DFT results

* molybdenum mononitride (MoN) (P63/mmc, no. 194), C_N, substituted fraction x = 1/16: DFT (PBEsol) lattice parameter along the a axis 2.836 Å, c-axis length 11.29 Å, average distance from the impurity site to the 6 nearest atoms 2.150 Å, relative change in mean atomic volume 0.228 %
* Li3PSe4 (I-42m), (100) surface, 14.9 Å film: TPSS computed VBM–CBM gap 1.47 eV